Computed values

crystal	symmetry	system	theory	remark	defect formation energy [eV]
TiCo2Al3	P4/mmm, #123	neutral Co monovacancy, pure-element reservoirs, 24-atom supercell	PBEsol	-	1.33
La2ScZrAs4	P2/m	neutral Zr vacancy, 32-atom cell, from the pure elements	BEEF-vdW	doubtful: it includes the strain energy of another functional's geometry	4.25
InAlAsSb	Pmn2_1, #31	neutral As monovacancy, pure-element reservoirs, 32-atom supercell	r2SCAN	-	3.18
Ge3Si7C2	P3m1, #156	neutral Ge antisite on the Si site (site 1 of 7), pure-element reservoirs, 36-atom supercell	HSE06	doubtful: it includes the strain energy of another functional's geometry	0.18
Mo2VSe2Te4	P3m1	neutral Se-on-Te antisite (site 1 of 4), 36-atom cell, from the pure elements	r2SCAN	doubtful: it includes the strain energy of another functional's geometry	-0.72
CaMg6ZnO8	P4/mmm, #123	neutral Mg monovacancy (site 1 of 3), pure-element reservoirs, 32-atom supercell	MACE-MPA-0+D3(BJ) (machine-learned potential)	-	7.08
Hf2TiMo3N6	P1	neutral Hf vacancy (site 2 of 2), 36-atom cell, from the pure elements	MACE-MPA-0 (machine-learned potential)	-	2.80
In3Ga2P4As	Cm, #8	neutral P monovacancy (site 2 of 4), pure-element reservoirs, 30-atom supercell	PET-MAD-S 1.6+D3(BJ) (machine-learned potential)	-	2.71